Calculated properties

Task: estimate the r2SCAN result for orthorhombic MgZrSe3 [Imma].
Answer: crystallographic density D_x 4.54 g/cm^3, decomposition energy (negative if stable) 38 meV/atom and cohesive energy 4.49 eV per atom

Task: estimate the r2SCAN result for monoclinic K4ZnTe3 [P21/m] (treated as non-magnetic).
Answer: crystallographic density D_x 3.08 g/cm^3 and cohesive energy 2.56 eV per atom

Task: estimate the r2SCAN+U result for triclinic divanadium trioxide [P-1].
Answer: crystallographic density D_x 4.79 g/cm^3
Experimentally, V2O3 (rhombohedral, R-3c) has a density of 5.01 g/cm³ (X-ray density).

Q: What does r2SCAN give for orthorhombic MgNb2O4 [Pbcm]?
A: The crystallographic density D_x is 5.83 g/cm^3 and the cohesive energy is 6.46 eV per atom.

Q: What does r2SCAN give for orthorhombic HfGe3 [Cmcm]?
A: The crystallographic density D_x is 8.61 g/cm^3, the decomposition energy (negative if stable) is 40 meV/atom, the cohesive energy is 4.82 eV per atom and the electronic DOS g(E_F) is 0.23 per eV per atom.

Task: estimate the r2SCAN+rVV10 result for YBiCo2Se5 [C2].
Answer: crystallographic density D_x 6.24 g/cm^3, decomposition energy (negative if stable) 63 meV/atom and cohesive energy 4.18 eV per atom

Task: estimate the r2SCAN result for monoclinic Ni2AlZr2N5 [Pc].
Answer: crystallographic density D_x 6.02 g/cm^3, decomposition energy (negative if stable) 125 meV/atom and cohesive energy 5.87 eV per atom

Q: What does r2SCAN give for orthorhombic MgReN3 [Cmme]?
A: The crystallographic density D_x is 4.62 g/cm^3 and the cohesive energy is 5.08 eV per atom.

Q: What does r2SCAN give for SrGa2GeN4 [I-42m]?
A: The crystallographic density D_x is 5.76 g/cm^3, the decomposition energy (negative if stable) is 205 meV/atom and the cohesive energy is 4.30 eV per atom.

Q: What does r2SCAN give for Sr3AuPO2 [P-1] (no spin)?
A: The crystallographic density D_x is 6.07 g/cm^3 and the cohesive energy is 4.54 eV per atom.

Task: estimate the r2SCAN+rVV10 result for rhombohedral ScIn3Se6 [R-3m].
Answer: crystallographic density D_x 5.75 g/cm^3, decomposition energy (negative if stable) 120 meV/atom, cohesive energy 3.72 eV per atom and electronic DOS g(E_F) 0.26 per eV per atom

Task: estimate the r2SCAN+rVV10 result for triclinic BiOS [P-1].
Answer: crystallographic density D_x 7.29 g/cm^3 and decomposition energy (negative if stable) 25 meV/atom